crystal	symmetry	system	functional	remark	result
tetragonal Hf₃Ga₂	P4/mbm	-	SevenNet-l3i5 (machine-learned potential)	-	VRH shear modulus G 37.36 GPa; aggregate Young's modulus Y (VRH) 102.2 GPa; stiffness matrix element C11 179.1 GPa; stiffness matrix element C12 108.4 GPa; stiffness matrix element C13 112.6 GPa; stiffness matrix element C33 139.9 GPa
hexagonal AgZn₅	P-62m	-	PET-OMAD-S (machine-learned potential)	-	VRH shear modulus G 40.38 GPa; aggregate Young's modulus Y (VRH) 107.5 GPa; stiffness matrix element C11 156.0 GPa; stiffness matrix element C12 82.15 GPa; stiffness matrix element C13 83.39 GPa; stiffness matrix element C33 148.3 GPa
SrRu2O6	P-31m	-	SOGGA11	-	VRH shear modulus G 32.78 GPa; aggregate Young's modulus Y (VRH) 87.00 GPa; stiffness matrix element C11 193.9 GPa; stiffness matrix element C12 102.2 GPa; stiffness matrix element C13 36.74 GPa; stiffness matrix element C33 94.79 GPa
orthorhombic ScLiAlSn	Pmmm	-	SevenNet-l3i5 (machine-learned potential)	doubtful: it relaxed to a cell whose proportions differ from the given one's by over 8%	VRH shear modulus G 30.45 GPa; aggregate Young's modulus Y (VRH) 77.65 GPa; isotropic Poisson ratio (VRH) 0.275; polycrystalline longitudinal sound velocity 4.843 km s⁻¹; transverse elastic wave velocity in the polycrystal 2.698 km s⁻¹; θD from elastic constants 331.7 K
monoclinic CaTiN₂O₈	C2/m	-	MACE-MPA-0 (machine-learned potential)	-	VRH shear modulus G 49.10 GPa; aggregate Young's modulus Y (VRH) 126.0 GPa; isotropic Poisson ratio (VRH) 0.283; polycrystalline longitudinal sound velocity 7.346 km s⁻¹; transverse elastic wave velocity in the polycrystal 4.043 km s⁻¹; θD from elastic constants 599.0 K
rhombohedral Mg₃SnSe₂Te₂	R3m	-	PET-MAD-S 1.6 (machine-learned potential)	-	VRH shear modulus G 30.32 GPa; aggregate Young's modulus Y (VRH) 76.22 GPa; stiffness matrix element C11 90.05 GPa; stiffness matrix element C12 33.52 GPa; stiffness matrix element C13 32.62 GPa; stiffness matrix element C33 92.86 GPa
monoclinic Na₂CdSiSe₃Te	Cm	at 0.5 GPa	SevenNet-l3i5 (machine-learned potential)	-	VRH shear modulus G 7.87 GPa; aggregate Young's modulus Y (VRH) 21.30 GPa; isotropic Poisson ratio (VRH) 0.354; polycrystalline longitudinal sound velocity 2.930 km s⁻¹; transverse elastic wave velocity in the polycrystal 1.394 km s⁻¹; θD from elastic constants 153.3 K
tetragonal In₄Al₂Sb₃As₃	P-4m2	-	GAM	-	VRH shear modulus G 24.85 GPa; aggregate Young's modulus Y (VRH) 61.56 GPa; stiffness matrix element C11 76.13 GPa; stiffness matrix element C12 14.40 GPa; stiffness matrix element C13 27.28 GPa; stiffness matrix element C33 62.97 GPa
monoclinic C₁₄H₁₂F₄Br₂N₂	P2₁/c	-	rVV10	-	VRH shear modulus G 6.49 GPa; aggregate Young's modulus Y (VRH) 16.69 GPa; isotropic Poisson ratio (VRH) 0.286
tetragonal MnFe₆Co	P4/mmm	-	SevenNet-l3i5 (machine-learned potential)	-	VRH shear modulus G 60.51 GPa; aggregate Young's modulus Y (VRH) 156.5 GPa; stiffness matrix element C11 305.7 GPa; stiffness matrix element C12 23.89 GPa; stiffness matrix element C13 110.2 GPa; stiffness matrix element C33 117.4 GPa
In4NAs3	P3m1	-	PET-OMat-S (machine-learned potential)	-	VRH shear modulus G 23.80 GPa; aggregate Young's modulus Y (VRH) 62.35 GPa; stiffness matrix element C11 83.26 GPa; stiffness matrix element C12 40.41 GPa; stiffness matrix element C13 33.81 GPa; stiffness matrix element C33 110.8 GPa
MoIr7	P-6m2	-	PET-OMat-S (machine-learned potential)	-	VRH shear modulus G 153.9 GPa; aggregate Young's modulus Y (VRH) 399.3 GPa; stiffness matrix element C11 564.4 GPa; stiffness matrix element C12 205.1 GPa; stiffness matrix element C13 199.3 GPa; stiffness matrix element C33 614.5 GPa
K2NiF4-type dipotassium manganese tetrafluoride	-	-	SevenNet-0 (machine-learned potential)	-	VRH shear modulus G 15.07 GPa; aggregate Young's modulus Y (VRH) 39.70 GPa; stiffness matrix element C11 67.68 GPa; stiffness matrix element C12 16.60 GPa; stiffness matrix element C13 21.69 GPa; stiffness matrix element C33 70.44 GPa
trigonal Co₃CuAl₂	P3m1	-	MACE-MPA-0 (machine-learned potential)	-	VRH shear modulus G 63.34 GPa; aggregate Young's modulus Y (VRH) 165.4 GPa; stiffness matrix element C11 240.4 GPa; stiffness matrix element C12 97.63 GPa; stiffness matrix element C13 82.78 GPa; stiffness matrix element C33 269.2 GPa
trigonal Fe₂Ni₇	P-31m	-	EAM (force field)	-	VRH shear modulus G 71.20 GPa; aggregate Young's modulus Y (VRH) 186.5 GPa; isotropic Poisson ratio (VRH) 0.309; polycrystalline longitudinal sound velocity 5.434 km s⁻¹; transverse elastic wave velocity in the polycrystal 2.855 km s⁻¹; θD from elastic constants 426.9 K
NaBeAs	P4/nmm	-	SevenNet-0 (machine-learned potential)	-	VRH shear modulus G 26.30 GPa; aggregate Young's modulus Y (VRH) 67.73 GPa; stiffness matrix element C11 99.30 GPa; stiffness matrix element C12 40.65 GPa; stiffness matrix element C13 32.86 GPa; stiffness matrix element C33 74.00 GPa
hexagonal Ti₂TaCu₆	P6/mmm	-	PET-MAD-S 1.6 (machine-learned potential)	-	VRH shear modulus G 46.77 GPa; aggregate Young's modulus Y (VRH) 126.0 GPa; stiffness matrix element C11 243.5 GPa; stiffness matrix element C12 97.69 GPa; stiffness matrix element C13 83.42 GPa; stiffness matrix element C33 224.8 GPa
tetragonal Cs₂GeCl₅Br	I4mm	-	PET-MAD-S 1.6 (machine-learned potential)	-	VRH shear modulus G 5.87 GPa; aggregate Young's modulus Y (VRH) 15.09 GPa; stiffness matrix element C11 21.79 GPa; stiffness matrix element C12 4.10 GPa; stiffness matrix element C13 9.38 GPa; stiffness matrix element C33 16.05 GPa
monoclinic ordered Sr₀.₅Ca₀.₅O₂	C2/m	-	DFT-r2SCAN	-	VRH shear modulus G 35.73 GPa; aggregate Young's modulus Y (VRH) 93.26 GPa; isotropic Poisson ratio (VRH) 0.305; polycrystalline longitudinal sound velocity 5.761 km s⁻¹; transverse elastic wave velocity in the polycrystal 3.052 km s⁻¹
tetragonal YbPd₅Al₂	I4/mmm	-	DFT-PBEsol	-	VRH shear modulus G 59.48 GPa; aggregate Young's modulus Y (VRH) 156.9 GPa; stiffness matrix element C11 212.0 GPa; stiffness matrix element C12 104.6 GPa; stiffness matrix element C13 119.1 GPa; stiffness matrix element C33 193.9 GPa
rhombohedral MgMnCo₂	R-3m	-	PET-OMat-S (machine-learned potential)	-	VRH shear modulus G 55.94 GPa; aggregate Young's modulus Y (VRH) 146.2 GPa; largest normal-mode wavenumber at the simulation cell's Brillouin-zone center 362.4 1/cm; isotropic Poisson ratio (VRH) 0.307; polycrystalline longitudinal sound velocity 5.453 km s⁻¹; transverse elastic wave velocity in the polycrystal 2.878 km s⁻¹
SbI3	C2/m	-	rVV10	-	VRH shear modulus G 7.46 GPa; aggregate Young's modulus Y (VRH) 19.17 GPa; isotropic Poisson ratio (VRH) 0.284
orthorhombic Ba₂SrCaP₂O	Cmcm	-	SevenNet-0 (machine-learned potential)	-	VRH shear modulus G 22.30 GPa; aggregate Young's modulus Y (VRH) 57.94 GPa; largest normal-mode wavenumber at the simulation cell's Brillouin-zone center 382.9 1/cm; ΔE relative to the Immm configuration -9.684 meV per atom; isotropic Poisson ratio (VRH) 0.299; polycrystalline longitudinal sound velocity 4.320 km s⁻¹
LiInSi	F-43m	-	optB88-vdW	-	VRH shear modulus G 39.16 GPa; aggregate Young's modulus Y (VRH) 92.20 GPa; stiffness matrix element C11 93.85 GPa; stiffness matrix element C12 24.50 GPa; stiffness matrix element C44 42.47 GPa
tetragonal BaCo₂Sn₂	I4/mmm	-	PET-OMat-S (machine-learned potential)	-	VRH shear modulus G 23.69 GPa; aggregate Young's modulus Y (VRH) 61.86 GPa; stiffness matrix element C11 101.2 GPa; stiffness matrix element C12 30.92 GPa; stiffness matrix element C13 42.43 GPa; stiffness matrix element C33 57.53 GPa
tetragonal CsPb₂F₅	I4/mmm	-	rev-vdW-DF2	-	VRH shear modulus G 8.20 GPa; aggregate Young's modulus Y (VRH) 22.55 GPa; stiffness matrix element C11 89.23 GPa; stiffness matrix element C12 41.63 GPa; stiffness matrix element C13 6.37 GPa
Ga7AlP4As4	R3m	-	SevenNet-l3i5 (machine-learned potential)	-	VRH shear modulus G 34.38 GPa; aggregate Young's modulus Y (VRH) 87.76 GPa; stiffness matrix element C11 119.3 GPa; stiffness matrix element C12 44.72 GPa; stiffness matrix element C13 34.30 GPa; stiffness matrix element C33 123.7 GPa
tetragonal AgLiCdSiS₄	I-4	-	MACE-MPA-0 (machine-learned potential)	-	VRH shear modulus G 17.38 GPa; aggregate Young's modulus Y (VRH) 46.17 GPa; stiffness matrix element C11 63.26 GPa; stiffness matrix element C12 42.23 GPa; stiffness matrix element C13 34.72 GPa; stiffness matrix element C33 55.44 GPa
monoclinic Cd₄In₂AsPN₈	Pm	-	PET-OMat-S (machine-learned potential)	-	VRH shear modulus G 54.22 GPa; aggregate Young's modulus Y (VRH) 141.9 GPa; isotropic Poisson ratio (VRH) 0.309; polycrystalline longitudinal sound velocity 5.503 km s⁻¹; transverse elastic wave velocity in the polycrystal 2.895 km s⁻¹; θD from elastic constants 396.2 K
monoclinic In₃Ga₄Sb₆As	Cm	-	PET-OMat-S (machine-learned potential)	-	VRH shear modulus G 23.51 GPa; aggregate Young's modulus Y (VRH) 59.06 GPa; isotropic Poisson ratio (VRH) 0.256; Vickers hardness HV from an empirical formula 3.549 GPa; polycrystalline longitudinal sound velocity 3.661 km s⁻¹; transverse elastic wave velocity in the polycrystal 2.096 km s⁻¹
rhombohedral CdSiBr₆	R-3	-	PET-MAD-S 1.6 (machine-learned potential)	-	VRH shear modulus G 13.75 GPa; aggregate Young's modulus Y (VRH) 35.52 GPa; stiffness matrix element C11 44.20 GPa; stiffness matrix element C12 14.98 GPa; stiffness matrix element C13 19.79 GPa; stiffness matrix element C33 64.01 GPa
trigonal Ce₂S₂Te	P-3m1	-	DFT-PBEsol	-	VRH shear modulus G 27.43 GPa; aggregate Young's modulus Y (VRH) 70.93 GPa; stiffness matrix element C11 90.89 GPa; stiffness matrix element C12 50.56 GPa; stiffness matrix element C13 38.25 GPa; stiffness matrix element C33 80.92 GPa